| Crystal | Space group | Functional | Result |
|---|---|---|---|
| PdZrF$_{6}$ | R-3 | HSE | calculated minimum direct energy gap 4.37 eV; calculated band gap in the presence of spin-orbit coupling 4.27 eV |
| AgCr3O8 | C2/m | HSE | calculated minimum direct energy gap 2.89 eV; density 3.86 g/cm^3; decomposition energy ΔE$_{d}$ (compound minus competing phases) 52 meV per atom |